| crystal | space group | system | theory | remark | result |
|---|---|---|---|---|---|
| CuAl3 | P-3m1 | - | M06-SX | - | average DOS within approximately ±0.2 eV of the Fermi level 0.262 states/eV per atom; average Fermi velocity 12.39 10⁵ m/s |
| NbReSSe3 | P3m1 | - | r2SCAN+D3(BJ) | doubtful: the cells may be in different spin or electronic states, so their differences needn't come from the stated change | average DOS within approximately ±0.2 eV of the Fermi level 0.562 states/eV per atom; spin polarization P close to the Fermi level -8.27 % |
| CrCo3 | Pm-3m | - | WC | - | average DOS within approximately ±0.2 eV of the Fermi level 1.457 states/eV per atom; average Fermi velocity 2.056 10⁵ m/s |
| MgPt5 | Cmmm | +0.75% uniaxial strain along [100] | BLYP | - | average DOS within approximately ±0.2 eV of the Fermi level 0.814 states/eV per atom |
| Nb3IrNi2 | P4/mmm | - | PBEsol | - | average DOS within approximately ±0.2 eV of the Fermi level 0.920 states/eV per atom |
| ZnLa3O | Pm-3m | - | PBEsol | doubtful | average DOS within approximately ±0.2 eV of the Fermi level 0.638 states/eV per atom |
| HfZr2O | Cmmm | - | SOGGA | - | average DOS within approximately ±0.2 eV of the Fermi level 0.425 states/eV per atom; average Fermi velocity 4.360 10⁵ m/s; Drude plasma energy ħω_p averaged over directions 3.841 eV; orientationally averaged ρλ figure of merit 17.26 10⁻¹⁶ Ω m² |
| Nb3Pt2 | I4/mmm | - | r2SCAN+rVV10 | - | average DOS within approximately ±0.2 eV of the Fermi level 0.670 states/eV per atom |